Computed values

formula & symmetry & system & theory & result & lab value \\
\hline
w-BN & #186 & - & r2SCAN & ρ$_{calc}$ 3.49 g cm⁻³; energy relative to competing phases 78 meV atom⁻¹; cohesive energy 6.79 eV atom⁻¹ & density = 3.48 g/cm³ (wurtzite, 300 K); BN (phase not stated): cohesive energy = 1299 kJ/mol (heats of formation) \\
Rb$_2$Ge$_2$Se$_5$ & #15 & temperature: 300 & r2SCAN+rVV10 & phonon thermal conductivity κ$_{ph}$ in the direction where it is highest, from the Boltzmann equation with r2SCAN at 300 K 0.32 W/(m·K); average LTC at 300 K excluding isotope scattering, from r2SCAN Boltzmann transport calculations 0.26 W/(m·K); r2SCAN BTE 4ph share of heat-carrying phonon scattering at T = 300 K 23 %; phonon mean-free-path at a normalised accumulated thermal conductivity of 0.5 at 300 K (Peierls–Boltzmann equation, r²SCAN) 4.7 nm; lattice thermal conductivity along the a axis at 300 K from the Boltzmann transport equation with r2SCAN 0.28 W/(m·K); phonon thermal conductivity along b at 300 K from r²SCAN Boltzmann transport calculations 0.24 W/(m·K) & - \\